First-principles data

Compound & Space group & Case & Method & Remark & Result \\
\hline
Ag6InSn & P-6m2 & Sb substituting for Sn, 1 in 6 & HSE06 & - & DOS within ~0.4 eV of E$_F$ 0.249 states/eV per atom \\
InNiPtHf & - & (110) slab, ca. 9 Å thick, outermost indium exchanged for gallium & PBEsol & - & vacuum work function 4.24 eV \\
trigonal BiCoRbCl$_6$(11$\bar{2}$0) surface & P312 & film thickness 13.4 Å & HISS & - & max. atomic spin moment m$_s$ 2.755 μ_B \\
tetragonal Ga$_2$AgLiS$_4$ & I$\bar{4}$2m & Sn at the Ga position, on 1 of 8 sublattice sites & HSE06 & - & calculated maximum gap around the Fermi energy 1.206 eV; calculated electronic gap between occupied and empty levels 0.000 eV \\
ZrRh2 & Pnma & (100) surface, 11.1 Å film & PBEsol & - & E$_{surf}$ 2.32 J m-2 \\
monoclinic IrScO$_4$(0 0 1) surface & P2$_1$/c & film thickness 3.5 Å & WC & - & CBM depth below vacuum 5.67 eV \\
tetragonal silver gallium sulfide & - & Nb at the Ga position, on 1 of 8 sublattice sites & r2SCAN+D3(BJ)-ATM & - & total spin moment m$_s$ of the cell 2 μ_B; max. atomic spin moment m$_s$ 1.196 μ_B \\
L12 Cu$_3$Pt & - & - & HSE06 & - & DOS within ~0.4 eV of E$_F$ 0.284 states/eV per atom \\
RhPt2 & I4/mmm & Pd substituting for Rh, 1 in 9 & HSE12 & - & DOS within ~0.4 eV of E$_F$ 0.950 states/eV per atom \\
galena (lead sulfide) & Fm$\bar{3}$m & W at the Pb position, on 1 of 16 sublattice sites & BLYP & doubtful: it includes the strain energy of another functional's geometry & energy of substitution 3.52 eV \\
tetragonal Ga$_2$Mo$_2$Hf & P4/mbm & - & PBEsol & - & formation enthalpy -0.27 eV per atom \\
rhombohedral ZnV$_2$N & R$\bar{3}$m & neutral N-site vacancy, pure-element reservoirs, 28-atom supercell & LDA & doubtful: it includes the strain energy of another functional's geometry & E$_f$ 4.00 eV \\
tetragonal PdSrSb(1 0 0) surface & I4$_1$md & film thickness 6.7 Å & PBEsol & - & vacuum work function 3.54 eV \\
orthorhombic Cu$_8$WTi$_7$ & Amm2 & neutral Ti-site vacancy (site 5 of 5), periodic cell with 32 atoms & OFR2 & - & DOS within ~0.4 eV of E$_F$ 0.629 states/eV per atom \\
orthorhombic RuTi$_2$(0 1 0) surface & Cmcm & film thickness 13.2 Å & PBEsol & - & E$_{surf}$ 2.60 J m-2 \\
L12 AgCu3 & Pm-3m & - & EAM (force field) & - & lowest Γ-point phonon frequency excluding acoustic modes (imaginary reported as negative) 128.4 cm^-1 \\